Simulation summary

- adsorbate-free Ir(111), surface Ir atom (bonded to 9 Ir, and to Al of the adsorbate; level with the adsorbate-free surface's top heavy atom) beside intact adsorbed AlCl3, at a coverage of 0.98/nm²: r2SCAN ΔSCF on r2SCAN+rVV10 geometries (remark: its lab check passed, but had no case like this) core-level Ir 4f7/2 binding energy (from the Fermi level, calibrated to one measured line) 60.33 eV, core-level Ir 4f7/2 binding-energy shift (relative to the substrate's own line) -0.48 eV, initial-state part of the Ir 4f7/2 shift (relative to the substrate's own line) -0.62 eV, final-state (screening) part of the Ir 4f7/2 shift (relative to the substrate's own line) 0.14 eV